amorphous form of Ga$_{2}$O$_{3}$, Ga atom (bonded to 5 O; 3.98 Å from the defect) at interstitial H (charge -1; as H on metal; nearest metals Ga at 1.6 Å, Ga at 1.8 Å, Ga at 3.3 Å, Ga at 3.3 Å and Ga at 3.4 Å) | HSE06 on r2SCAN geometries (remark: such values missed their lab check; a learned potential made the glass; usually not the lowest form at this charge) | ⁷¹Ga QCC (C_Q): -23.8 MHz
non-crystalline Ga-Zn oxide of metal composition Ga:Zn = 5:1, Ga atom (bonded to 4 O; 2.44 Å from the defect) at interstitial H (charge +1; as a hydroxyl; nearest metals Ga at 2.4 Å, Ga at 2.4 Å, Ga at 2.5 Å, Ga at 2.9 Å and Zn at 3.1 Å) | LAK on r2SCAN geometries (remark: such values missed their lab check; a learned potential made the glass) | ⁷¹Ga QCC (C_Q): -36.2 MHz
amorphous In-Ga oxide (In:Ga = 1:5), Ga atom (bonded to 4 O; to 5 O without the defect; 2.36 Å from the defect) at an O vacancy (charge +2; the missing O was bonded to 1 In and 2 Ga; nearest metals Ga at 2.4 Å, Ga at 2.6 Å, In at 2.6 Å, In at 3.0 Å and Ga at 3.1 Å) | HSE06 on r2SCAN geometries (remark: such values missed their lab check; a learned potential made the glass; includes a lasting rearrangement of the glass) | ⁷¹Ga QCC (C_Q): -12.4 MHz
non-crystalline Ga-Zn oxide of metal composition Ga:Zn = 1:1, Ga atom (bonded to 6 O; 3.89 Å from the defect) at interstitial H (charge -1; as H on metal; nearest metals Zn at 1.7 Å, Zn at 1.7 Å, Ga at 3.1 Å, Ga at 3.2 Å and Ga at 3.4 Å) | HSE06 on r2SCAN geometries (remark: such values missed their lab check; a learned potential made the glass; usually not the lowest form at this charge) | ⁷¹Ga QCC (C_Q): 15.6 MHz
non-crystalline In–Ga–Zn oxide with [In]:[Ga]:[Zn] = 1:4:1, Ga atom (bonded to 4 O; 3.89 Å from the defect) at interstitial H (charge -1; as H on metal; nearest metals Ga at 1.5 Å, Ga at 2.6 Å, Ga at 2.6 Å, In at 2.9 Å and Zn at 3.2 Å) | LAK on r2SCAN geometries (remark: such values missed their lab check; a learned potential made the glass; usually not the lowest form at this charge; includes a lasting rearrangement of the glass) | ⁷¹Ga QCC (C_Q): -15.6 MHz